First-principles data

amorphous SiO2 with 4.1×10¹⁴ OH/cm², reaction O-[C3H9Si]* + Hf(OtBu)4 → O-Hf(OtBu)3* + [C3H9Si]OtBu (Hf(OtBu)4 = tetrakis(tert-butoxo)hafnium) at a full inhibitor layer of (dimethylamino)trimethylsilane (bound by SiMe3(NMe2) + H* → SiC3H9* + C2H7N; 2.8 per nm²), cell footprint 1.45 nm², gas pressure set to 10 Pa | transition-state theory on r2SCAN+rVV10 (remark: not checked against measurements; one patch of a glass that a learned potential made; the slab has a lower form; with estimated vibrations) | log10 of the site-normalised net rate (s⁻¹) at 150 °C, parallel reactions not considered: -33.2 | log10 of the site-normalised net rate (s⁻¹) at 250 °C, parallel reactions not considered: -28.4 | log10 of the site-normalised net rate (s⁻¹) at 350 °C, parallel reactions not considered: -25.2
amorphous Si3N4 surface with 4.3 NH2 nm⁻² and 4.3 NH nm⁻², reaction OctSH → C8H17S* + H* (by S-H scission, opening one of the surface's Si-N bonds; OctSH = 1-octanethiol), cell footprint 2.33 nm², gas pressure set to 10 Pa | transition-state theory on rev-vdW-DF2//r2SCAN+rVV10 (remark: this method missed its lab check on sticking probabilities; its edge-sharing tetrahedra may be unusually reactive; one patch of a glass that a learned potential made; the product can fall back, so it assumes a further step that takes 1 s; the slab has a lower form; with estimated vibrations) | log10 of the site-normalised net rate (s⁻¹) at 150 °C, parallel reactions not considered: -10.4 | log10 of the site-normalised net rate (s⁻¹) at 250 °C, parallel reactions not considered: -11.5 | log10 of the site-normalised net rate (s⁻¹) at 350 °C, parallel reactions not considered: -12.3 | log10 of the site-normalised net rate (s⁻¹) at 450 °C, parallel reactions not considered: -12.9